Simulation summary

[DFT-r2SCAN] Hf2Nb2Zn (I4/mmm): volume per atom = 18.8 Å^3/atom
[DFT-r2SCAN] Ni2Ru2Ir5 (P-1): ρλ along the worst axis = 9.24 ×10⁻¹⁶ Ω m²
[DFT-r2SCAN] YNiRhSi2 (I-4m2): bulk modulus B = 153 GPa
[r2SCAN shifted to the HSE06 gap] SrLaReN4 (P21/m): direct absorption onset at α = 1 μm⁻¹ = 3.44 eV, calculated offset of the absorption onset above the band gap = 0.14 eV, direct absorption onset at α = 10 μm⁻¹ = 3.86 eV, absorption coefficient at 589 nm from direct transitions = 0.00 per μm, maximum theoretical PV efficiency for a 0.5-micrometer-thick absorber (direct absorption only) = 1.6 %